Formula & System & Functional & Remark & Vertical level above valence band of orthorhombic HfO2 (charge +2 to +1) [eV] & Relaxation energy after the vertical transition (charge +2 to +1) [eV] & Vertical level above valence band of orthorhombic HfO2 (charge +1 to +2) [eV] & Relaxation energy after the vertical transition (charge +1 to +2) [eV] & Mass-weighted displacement ΔQ between the charge states (+2/+1) [amu^½ Å] \\
\hline
V_O near the orthorhombic HfO$_{2}$(100)/amorphous Al$_{2}$O$_{3}$ interface & 5.8 Å into the orthorhombic HfO2 from interface 2, at a site bonded to 3 Hf & HSE06 hybrid DFT & one site in one model; this method missed its lab check & 4.95 & 1.27 & 2.42 & 1.27 & 4.1 \\